Calculated properties

polar orthorhombic (Pca2_1) Hf0.5Zr0.5O2, Al on 6.25% of cation sites, Sc on 6.25% of cation sites, compensating O vacancies on 3.12% of O sites, zero external stress, one Hf14Zr14Al2Sc2O62 SQS supercell, one domain, index 1 for the long axis and 3 for the polar axis, pointing along P relative to fluorite | r²SCAN+rVV10 (remark: not checked against measurements; a more distorted form of the stress-free polar phase is lower) | e33: -2.03 C/m2 | e31: -1.94 C/m2 | e32: -1.98 C/m2 | e15: -0.41 C/m2 | e24: 0.81 C/m2
H atom elimination from TeHCl upon gas-phase electron capture to leave the TeCl⁻ anion | CCSD(T)//ωB97X-D3(BJ) (remark: not checked against measurements) | thermochemical onset at 0 K: 0.25 eV
Re2Al (I4/mmm), jump of one host Re atom into a neighboring Re vacancy, d = 2.98 Å, Δ(x, y, z) = (-1, 0, 0) in fractional coordinates | LAK + a wind-force scattering model (remark: the same calculation in r2SCAN missed its lab check; its sign is often wrong in transition metals) | K (= Z*w·ρ, j ∥ jump direction, negative along the electron flow): -126 μΩ cm
Langmuir–Hinshelwood step MoOCl4* + B* → MoOCl3* + BCl* on the (110) surface of Mo precovered with 23.2 B per nm², lateral cell area: 1.12 nm² | RPBE//rev-vdW-DF2 (remark: this method puts whole depositions too far uphill; an adsorbed state may be short-lived) | energy of reaction with all species adsorbed separately: -1.32 eV
gaseous BMe2(OSiMe3), name: dimethyl(trimethylsiloxy)borane | B2GP-PLYP-D3(BJ)//ωB97X-D3(BJ) (remark: not checked against measurements) | vertical ionisation energy (VIE): 9.77 eV | AIE: 9.01 eV
C2H2 adsorbed on the fluorinated m-HfO2(-111) surface with a surface F density of 18.3 nm⁻², not dissociated, surface concentration 0.76E14 cm-2 | r²SCAN+rVV10 (remark: the surface is metastable, as it has a lower form; some Bader basins are ill defined) | Q_Bader(adsorbate), net: 0.05 e
polar orthorhombic (Pca21) ZrO2 with Al on 12.5% of the cation sites and compensating vacancies on 3.12% of the O sites, zero stress, one Zr28Al4O62 SQS supercell, coherent switching, oxygen moving across the cation planes, Pbcm pathway | r²SCAN (remark: not checked against measurements; the polar phase is strongly distorted) | polarization reversal barrier: 171.2 meV per formula unit | E_reversed − E_initial (dopants fixed in place): 22.9 meV per formula unit | Ps = ΔP/2 along the c axis: 81.3 μC cm⁻²
polar orthorhombic HfO2 doped with 50% Zr (cation-site basis), dopant-ordered by filling adjacent cation planes perpendicular to the Pca2_1 c axis in turn, polar–spacer layer exchange pathway, uniform ferroelectric switching in a Hf16Zr16O64 supercell at zero stress | GGA-PBEsol (remark: not checked against measurements) | E_reversed − E_initial (dopants fixed in place): 0.0 meV per formula unit | Ps = ΔP/2 along the c axis: 54.4 μC cm⁻²
vitreous HfSiO4, reaction Si-O + H2O → Si-OH + H-O of one molecule with one Si-O bond, at one 1.61 Å bond picked as typical, with the attacked Si bonded to 4 O, and the leaving O to 1 Si and 2 Hf at angles of 96° and 159° to the bond, at the transition state | r²SCAN+rVV10 (remark: a learned potential made the glass; other bonds change too; the attacked bond doesn't fully break) | leaving-group distance d(Si–O_lg) at the attacked Si: 1.68 Å | distance between the attacked Si and the O of the molecule: 2.78 Å | separation between the incoming molecule's O and the transferred H: 1.64 Å | leaving O–transferred H separation: 1.01 Å
copper (Fm-3m), Re on Cu's site at the extrinsic stacking fault on (111) | RPBE on r²SCAN geometries (remark: not checked against measurements) | segregation energy at the site closest to the fault plane (negative = bound): 0.029 eV | ΔE_seg (most favorable site near the fault, negative = segregation favored): 0.009 eV
one H atom on free-standing graphene with a single C vacancy, where it lands | RPBE-D3(0) on r²SCAN+rVV10 geometries | net spin moment: 0.96 μ_B
t-phase Hf0.5Zr0.5O2 (space group P42/nmc) with 6.25 cation% Ge, in-plane lattice fixed to the polar phase's (111) plane at -3% biaxial strain, most stable orientation of this phase, one Hf15Zr15Ge2O64 special quasirandom structure | GGA-PBEsol (remark: the same calculation in r2SCAN+rVV10 missed its lab check; the tetragonal cell is distorted, and is tetragonal only on average) | energy relative to the antipolar Pbca film: -35.5 meV per formula unit
pristine (100) surface of TiN, reaction MoOCl4 → MoOCl3* + Cl* at a full inhibitor layer of butylphosphonic acid (bound by BuPO3H2 → PC4H10O3* + ½ H2; 5.6 per nm²), less one molecule per cell,, in-plane cell area 1.78 nm², pressure of the gas 10 Pa | transition-state theory on rev-vdW-DF2//r²SCAN+rVV10 (remark: not checked against measurements; each molecule is taken to wait as the bound ion; from a constrained structure, not a true saddle; its electronic state is in doubt; the adsorbed precursor is ionized, so this holds only at about one per cell; with estimated vibrations) | log10 of the forward rate constant from the adsorbed state (s⁻¹) at 400 °C: 4.9
gaseous TaH | PBE0-D3(BJ) (remark: spin-orbit coupling is treated only roughly; a ground state's spin is unsure) | dipole moment: 1.57 D | HOMO eigenvalue: -5.21 eV | calculated ε_LUMO − ε_HOMO: 2.89 eV | zero point energy: 11.1 kJ/mol | S⦵(298 K): 218 J/(mol K) | calculated harmonic wavenumber of the strongest IR absorption band: 1857 cm^-1
amorphous Ga-Zn oxide (Ga:Zn = 1:2), Zn atom (neighbours O at 1.91, 1.92 and 1.95 Å; H at 1.66 Å; nearest metal Zn at 2.81 Å; 1.66 Å from the defect) at an O vacancy holding two H (charge 0; as two H on metals; the missing O was bonded to 2 Ga and 1 Zn; nearest metals Ga at 1.8 Å, Zn at 2.0 Å, Zn at 2.5 Å, Zn at 2.6 Å and Zn at 3.5 Å) | r²SCAN (remark: such values missed their lab check; a learned potential made the glass; includes a lasting rearrangement of the glass) | electric quadrupole interaction constant C_Q(⁶⁷Zn): 13.6 MHz | asymmetry parameter of the nuclear quadrupole interaction: 0.40
Ge(100)-2×1 saturated with one OH and one H per dimer (OH groups aligned on one side of the row), band of the Hf-Cl stretch of Cl bonded to Hf (the lower in wavenumber of 2 such; one mode per cell) at the reacting site after the step O-H* + HfCl4 → O-HfCl3* + HCl, A_cell = 1.3 nm² | rev-vdW-DF2 (remark: the product may have lower forms) | harmonic frequency ω: 293 cm^-1
β-Ga2O3 (C2/m), vacancy on O's site, threefold (two tetrahedral Ga neighbors) O site, charge +2, no free-carrier scattering, averaged over directions | PBEsol (partly with r²SCAN force constants) + T-matrix and Boltzmann transport (remark: the same calculation in r2SCAN missed its lab check on dopants that give free carriers; the defect's scattering is probably a little low; a lower structure may have been missed; this charge state may not be the stable one) | phononic thermal conductivity at room temperature with 1 × 10¹⁷ defects per cubic centimeter: 17.0 W/(m·K) | lattice thermal conductivity κL (300 K, 1e18 defects/cm³): 16.9 W/(m·K) | lattice thermal conductivity at room temperature for a defect concentration of 1 × 10¹⁹ cm⁻³: 16.2 W/(m·K) | lattice heat conductivity for 1 × 10²⁰ defects per cubic centimetre at room temperature: 12.5 W/(m·K) | κph (T = 300 K, n_def = 1 × 10²¹ cm⁻³): 6.53 W/(m·K)
polar orthorhombic (Pca21) ZrO2 with Sc on 12.5% of the cation sites and Nb on 12.5% of the cation sites, stress-free, one quasi-random Zr24Sc4Nb4O64 cell, lowest unconstrained path found for polarization reversal in 32 formula units | GGA-PBEsol (remark: not checked against measurements) | polarization reversal barrier: 35.2 meV per formula unit
bare GaN(10-10), C atom (in CH3; bonded to 3 H, and to N of the surface) of reacted InMe3 (split into CH3In (on Ga and N), CH3 (on N) and CH3 (on Ga)), coverage 1.01 per nm² | HSE06 ΔSCF on r²SCAN+rVV10 geometries (remark: not checked against measurements; other products may be lower) | C 1s binding energy shift with respect to C bound to 3 H and one In in gaseous trimethylindium: 1.34 eV
the reaction NH3* → NH2* + H* on Rh(111) precovered with 3.0 CH2CHCH2 per nm², 1.01 nm² cell | harmonic transition-state theory on r²SCAN+rVV10//rev-vdW-DF2 (remark: the same calculation in rev-vdW-DF2 missed its lab check on clean surfaces' barriers; the slab's lower magnetic state isn't used) | log10 of the forward rate coefficient in s⁻¹ at 200 °C: 2.5 | log10 of the forward rate coefficient in s⁻¹ at 300 °C: 4.5 | log10 of the forward rate coefficient in s⁻¹ at 400 °C: 5.9 | log10 of the reverse reaction rate per site in s⁻¹ at unit coverages and 300 °C: 2.8 | log₁₀ of the reaction probability per gas-surface collision at 300 °C, without blocking by the layer: -4.4
polar orthorhombic (Pca21) ZrO2 with In on 3.12% of the cation sites and Ta on 3.12% of the cation sites, stress-free, one quasi-random Zr30InTaO64 cell, uniform polarization reversal through the tetragonal structure | r²SCAN+rVV10 | anion switching displacement relative to the cations (mean): 0.574 Å | effective charge of an anion over its travel: -1.97 e
2-atom Ag cluster on the bare α-Al2O3(0001) surface, lowest-energy isomer identified, without surface reaction | GGA-PBEsol (remark: the same calculation in r2SCAN+rVV10 missed its lab check; the flat form isn't level) | energy per atom to break the cluster up completely into isolated adatoms on the surface: 1.09 eV | adatom detachment energy (one atom, final state an isolated adatom): 2.17 eV | excess energy per atom relative to the bulk metal: 1.33 eV | binding energy per atom relative to free atoms (positive = bound): 1.76 eV
gas-phase dissociative ionization e⁻ + SnCp → Sn⁺ + Cp + 2 e⁻ | r²SCAN-D4//ωB97X-D3(BJ) (remark: not checked against measurements) | thermochemical onset at 0 K: 9.60 eV
the third transition state in the aqueous cleavage of the Si-O bond of Si(OH)2-O in the ring Si(OH)2O(Si(OH)2O)3 (a cluster model of SiO2) by water, 3 further explicit waters, in pure water, associative path; at this point: H transfer | ωB97M-V/SMD//B3LYP-D4 | Wiberg bond order between the central Si and the leaving O: 0.43 | central Si atomic charge (IAO): 1.87 e | IAO partial charge of the leaving oxygen atom: -0.93 e